Calculated properties

* methylated amorphous SiO2 (a model of SiOCH), with 2.8 Si-CH3 and 1.4 OH per nm², reaction O-H* + MoOF4 → O-MoF4(OH)*, 1.45 nm² cell: r2SCAN+rVV10 (remark: this method missed its lab check on barriers; a higher saddle may lie on the way; an unconfirmed saddle; one patch of a glass that a learned potential made; the slab may have a lower form) activation barrier (from the adsorbed state) 1.47 eV, transition-state energy (relative to the separated reactants) 0.56 eV